Simulation summary

Cu₄ZrS₄ (space group I4̄2m), (105) facet | DFT-r2SCAN | surface energy: 0.2 J/m²
MgHg4Te5 (space group I-4m2), (100) surface | DFT-r2SCAN | surface energy: 0.2 J/m²
CdSnBiSb (space group R3m), (10-14) surface | RPBE | surface energy: 0.2 J/m²
Gd₂CF₂ (space group P3̄m1), (0001) facet | DFT-r2SCAN | surface energy: 0.3 J/m²
CaTl₂Bi (space group P4/mmm), (001) facet | r2SCAN+rVV10 | surface energy: 0.5 J/m²
TiTa₈ (space group I4/mmm), (100) facet | DFT-r2SCAN | surface energy: 2.4 J/m²
Rb₄Ca₃F₁₀ (space group I4/mmm), (001) facet | DFT-r2SCAN | surface energy: 0.2 J/m²
Ni₃Pt₄ (space group I4/mmm), (105) facet | DFT-r2SCAN | surface energy: 1.9 J/m²
Nd₂CuTe₄ (space group P2₁), (100) facet | DFT-r2SCAN | surface energy: 0.3 J/m²
Ca₂CdAs₂ (space group Cmc2₁), (011) facet | r2SCAN+rVV10 (remark: may be polar) | surface energy: 0.9 J/m²
Li₃MgAg₆ (space group P2₁/m), (102̄) facet | DFT-r2SCAN | surface energy: 0.8 J/m²
tetragonal CaTiO₃ perovskite, (110) facet | DFT-r2SCAN | surface energy: 1.2 J/m²